Crystal	System	Functional	Remark	Result
Sb substituting for Si at the metastable form of the coincidence interface of Si-terminated NiSi2(111) with O-terminated α-quartz SiO2(0001)	1 solute per 0.88 nm², 7:4 surface unit cell match, twist angle 19.1°, SiO₂ strain 2.4% and 2.4%	r²SCAN	this method missed its lab check; an idealized interface, with no sites tried inside the SiO2; the partner has distorted; the clean interface may be only metastable; the fracture surfaces are metastable; the conductor would break within itself first; the bare oxygen-rich face may have a lower form	ΔW_sep per solute atom (Rice-Wang), solute on the NiSi₂ fracture surface, negative for embrittlement -0.64 eV; change in Griffith work of interfacial separation due to the solute, per unit area, solute on the NiSi₂ free surface after cleavage -0.12 J/m2
fcc Rh symmetric tilt Σ5 (210)/[001] GB with Mg solute	0.81 nm² per solute atom	r²SCAN	only its sign was checked against measurements; the host has moments that may be an artifact	Δ(2γ_int) per solute atom in the Rice-Wang model, solute at its most stable site on either fracture surface (negative = embrittling) -0.75 eV; ΔW_sep (solute at its lowest-energy fracture-surface site) -0.15 J/m2
Sn at the coherent interface of Cu(111) with two sheets of h-BN	one solute atom per 0.66 nm², matched at 1:1 surface cells, rotated by 0°, BN strained by 0.7% and 0.7%	RPBE+D4	the same calculation in r2SCAN missed its lab check; an idealized interface, with no sites tried inside the BN; includes a transfer of charge that parted faces wouldn't have	ΔW_sep per solute atom (Rice-Wang), solute on the BN fracture surface, negative for embrittlement 3.29 eV
Cl substituting for Si at the coincidence interface of tetragonal MoSi₂(110) with N-terminated TiN(111)	1 solute per 0.71 nm², 4:9 surface unit cell match, twist angle 0.1°, TiN strain 0.9% and 0.6%	RPBE	the same calculation in r2SCAN missed its lab check; an idealized interface, with no sites tried inside the TiN; the fracture surfaces are metastable	ΔW_sep per solute atom (Rice-Wang), solute on the MoSi₂ fracture surface, negative for embrittlement -3.34 eV
C at the Σ13 (510)[001] symmetric tilt grain boundary in bcc Mo	one solute atom per 0.76 nm²	RPBE	only its sign in r2SCAN was checked against measurements	Δ(2γ_int) per solute atom in the Rice-Wang model, solute at its most stable site on either fracture surface (negative = embrittling) -0.30 eV
C segregant at the N-terminated Mo(110)/TiN(111) coincidence interface	1 solute per 0.98 nm², 14:13 surface unit cell match, twist angle 0.8°, TiN strain 0.2% and -2.7%	GGA-PBEsol	the same calculation in r2SCAN missed its lab check; an idealized interface, with no sites tried inside the TiN; the fracture surfaces are metastable	ΔW_sep per solute atom (Rice-Wang), solute on the TiN fracture surface, negative for embrittlement -0.40 eV
Sn at the [1-210](10-11) STGB in hcp Ru (tilt axis [1-210], boundary plane (10-11))	0.66 nm² per solute atom	RPBE	only its sign in r2SCAN was checked against measurements	Δ(2γ_int) per solute atom in the Rice-Wang model, solute at its most stable site on either fracture surface (negative = embrittling) -2.28 eV
Sn substituting for Si at the Σ11 (113)[1-10] symmetric tilt grain boundary in fluorite CoSi2	one solute atom per 0.94 nm²	GGA-PBEsol	not checked against measurements; the fracture surfaces are metastable	Δ(2γ_int) per solute atom in the Rice-Wang model, solute at its most stable site on either fracture surface (negative = embrittling) -1.39 eV